1. uncovered (0001) face of cobalt, surface Co atom (bonded to 9 Co, and to 2 Si of the adsorbate; 0.1 Å above the adsorbate-free surface's top heavy atom) beside intact adsorbed Si2H6, at a coverage of 1.19/nm²: r2SCAN ΔSCF on r2SCAN+rVV10 geometries (remark: its lab check passed, but had no case like this; partly dissociated, with a bond stretched by over 18%; at best metastable, as a reacted form is lower; about the mean of a spin-split line) Co 2p3/2 binding energy shift relative to the substrate peak 0.07 eV, Co 2p3/2 initial-state shift vs. the substrate line -0.08 eV, ΔBE_final(Co 2p3/2) vs. substrate peak 0.15 eV